DFT results

Q: What does r2SCAN+rVV10 give for the etch reaction ZnO(s) + 2 CH3OH(g) → Zn(OCH3)2(g) + H2O(g) of bulk ZnO [P63mc]?
A: The net reaction energy per atom removed is 2.22 eV.

Task: estimate the HSE06-D3(BJ)//r2SCAN+rVV10 result for the reaction Ba* + 2 F* + CH4(g) → Ba vacancy + BaF(CH3)(g) + HF(g) at a top Ba atom (originally bonded to 7 F) on (111)-oriented BaF2 surface (A = 1.48 nm² per surface cell) (remark: r2SCAN+rVV10 missed its lab check on which materials etch).
Answer: net reaction energy per atom removed 8.66 eV

Q: What does RPBE//r2SCAN+rVV10 give for the reaction Al* + 3 HCl(g) + 2 CO(g) → Al vacancy holding 3 H + AlCl3(CO)2(g) at a top Al atom (originally bonded to 3 O) on bare amorphous Al2O3 surface (A = 1.11 nm² per surface cell) (remark: not checked against measurements; one patch of a glass that a learned potential made)?
A: The net reaction energy per atom removed is -2.31 eV.

Q: What does rev-vdW-DF2//r2SCAN+rVV10 give for the reaction La* + 3 F* + 2 SiI4(g) → La vacancy + LaFI2(g) + 2 SiFI3(g) at a top La atom (originally bonded to 9 F) on (0001)-oriented LaF3 surface (A = 1.33 nm² per surface cell) (remark: r2SCAN+rVV10 missed its lab check on which materials etch)?
A: The net reaction energy per atom removed is 4.60 eV.

Task: estimate the rev-vdW-DF2//r2SCAN+rVV10 result for the reaction Hf* + 4 F* + 3 CH4(g) → Hf vacancy + HfF(CH3)3(g) + 3 HF(g) at a top Hf atom (originally bonded to 6 F) on (100)-oriented HfF4 surface (A = 1.52 nm² per surface cell) (remark: r2SCAN+rVV10 missed its lab check on which materials etch).
Answer: net reaction energy per atom removed 9.74 eV

Task: estimate the r2SCAN+rVV10 result for the reaction Zn* + 2 F* + 2 HNMe2(g) → Zn vacancy + Zn(NMe2)2(g) + 2 HF(g) at a top Zn atom (originally bonded to 5 F) on (110)-oriented ZnF2 surface (A = 1.65 nm² per surface cell) (remark: this method missed its lab check on which materials etch).
Answer: net reaction energy per atom removed 5.27 eV

Task: estimate the rev-vdW-DF2//r2SCAN+rVV10 result for the reaction Cu* + 2 Cl* + 2 CH4(g) → Cu vacancy + Cu(CH3)2(g) + 2 HCl(g) at a top Cu atom (originally bonded to 4 Cl) on CuCl2(001) (1.67 nm² cell) (remark: r2SCAN+rVV10 missed its lab check on which materials etch; a lower magnetic state may exist; its electronic state is in doubt).
Answer: net reaction energy per atom removed 5.70 eV

Task: estimate the r2SCAN+rVV10 result for the etch reaction MgCl2(s) + H2(g) → MgHCl(g) + HCl(g) of periodic bulk crystal of MgCl2 [R-3m].
Answer: net reaction energy per atom removed 4.59 eV